First-principles data

When Sc2SbSe in C2/m is calculated with PET-MAD-S 1.6 (machine-learned potential), the arithmetic mean of the Voigt and Reuss shear moduli is 41.49 GPa, the modulus of elasticity (Hill average) is 103.4 GPa, the Voigt-Reuss-Hill Poisson ratio ν_VRH is 0.246, the polycrystalline longitudinal elastic wave velocity vl is 4.831 km/s, the S-wave velocity of the polycrystalline material is 2.805 km/s and the θD from elastic constants is 326.4 K.
When Cu4Al3GaO8 in C2/m is calculated with SevenNet-l3i5 (machine-learned potential), the arithmetic mean of the Voigt and Reuss shear moduli is 67.84 GPa, the modulus of elasticity (Hill average) is 179.2 GPa, the max. Γ phonon freq. (computed cell) is 768.7 cm-1, the mixing enthalpy with respect to P63/mmc CuAlO2 and P63/mmc CuGaO2 is 4.534 meV per atom, the Voigt-Reuss-Hill Poisson ratio ν_VRH is 0.320 and the polycrystalline longitudinal elastic wave velocity vl is 6.977 km/s.
When Cu8Si in I4/mmm, tetragonal is calculated with PET-OMat-S (machine-learned potential), the arithmetic mean of the Voigt and Reuss shear moduli is 49.29 GPa, the modulus of elasticity (Hill average) is 132.7 GPa, the elastic stiffness constant C11 is 232.7 GPa, the elastic stiffness constant C12 is 71.87 GPa, the elastic stiffness constant C13 is 127.4 GPa and the elastic stiffness constant C33 is 177.2 GPa.
When MgZn3Cd6S2Te8 in P1 is calculated with PET-MAD-S 1.6 (machine-learned potential), the arithmetic mean of the Voigt and Reuss shear moduli is 16.25 GPa, the modulus of elasticity (Hill average) is 43.30 GPa, the max. Γ phonon freq. (computed cell) is 327.9 cm-1, the mixing enthalpy with respect to Imm2 Mg2Cd3STe4 and Imm2 Zn2Cd3STe4 is 0.987 meV per atom, the Voigt-Reuss-Hill Poisson ratio ν_VRH is 0.332 and the polycrystalline longitudinal elastic wave velocity vl is 3.474 km/s.
We ran MACE-MPA-0 (machine-learned potential) on Zn5S2SeTe2 in I-4m2, tetragonal and found that its arithmetic mean of the Voigt and Reuss shear moduli is 22.05 GPa, its modulus of elasticity (Hill average) is 57.88 GPa, its elastic stiffness constant C11 is 86.83 GPa, its elastic stiffness constant C12 is 22.67 GPa, its elastic stiffness constant C13 is 43.44 GPa and its elastic stiffness constant C33 is 70.79 GPa.
When MoPdSe4 in P21/c, monoclinic is calculated with SevenNet-l3i5 (machine-learned potential), the arithmetic mean of the Voigt and Reuss shear moduli is 24.33 GPa, the modulus of elasticity (Hill average) is 67.49 GPa, the max. Γ phonon freq. (computed cell) is 206.4 cm-1, the Voigt-Reuss-Hill Poisson ratio ν_VRH is 0.387, the polycrystalline longitudinal elastic wave velocity vl is 4.316 km/s and the S-wave velocity of the polycrystalline material is 1.854 km/s.
When Li3AlGa2S6 in Cm, monoclinic is calculated with DFT (PBEsol), the arithmetic mean of the Voigt and Reuss shear moduli is 14.72 GPa, the modulus of elasticity (Hill average) is 40.95 GPa, the max. Γ phonon freq. (computed cell) is 468.4 cm-1, the mixing enthalpy with respect to R3m LiAlS2 and R3m LiGaS2 is 0.672 meV per atom, the Voigt-Reuss-Hill Poisson ratio ν_VRH is 0.391 and the polycrystalline longitudinal elastic wave velocity vl is 5.249 km/s.
When ZnCd2HgTe4 in P-42m, tetragonal is calculated with Stillinger-Weber (force field), the arithmetic mean of the Voigt and Reuss shear moduli is 18.86 GPa, the modulus of elasticity (Hill average) is 49.67 GPa, the max. Γ phonon freq. (computed cell) is 249.0 cm-1, the mixing enthalpy with respect to P-43m ZnHg3Te4 and P-43m ZnCd3Te4 is -0.067 meV per atom, the Voigt-Reuss-Hill Poisson ratio ν_VRH is 0.317 and the polycrystalline longitudinal elastic wave velocity vl is 3.315 km/s.